Task: estimate the rev-vdW-DF2 result for O on an outer site of S in free-standing monolayer TiS3.
Answer: favored charge state with the Fermi energy at the gap centre 0.00 e

Q: What does rev-vdW-DF2 give for W-substitutional Os in freestanding ML 2H-WS₂?
A: The favored charge state with the Fermi energy at the gap centre is 0.00 e.